Formula	Space group	Case	Functional	Remark	Total magnetic moment per atom [μ_B/atom]
Ni3GeSi2	-	(001) film, about 8 Å thick ({101} on the underlying tetragonal axes), with Co for the outermost Ni	HSE12s	-	0.35
Fe₂AgAl₃	No. 123	(110) facet, 8.1 Å thick film	HSE06	-	0.80
SrV3O8	C2/m	-	HISS	-	0.08
CoPdNi₂	No. 119	(100) facet, 7.1 Å thick film	r²SCAN	-	0.99
RuIr₄Co₃	No. 123	(110) facet, 9.3 Å thick film	r²SCAN+rVV10	doubtful	0.97
ZrCo₂Ni₄	-	slab cut parallel to the (101) plane, film thickness ~11 Å, plane indexed on the ordered lattice	HSE06	-	0.85
MgFeF₄	No. 15	(001) facet, 5.3 Å thick film	BEEF-vdW	-	0.67
CrSi₂	No. 70	(001) facet, 10.5 Å thick film	r²SCAN	-	0.27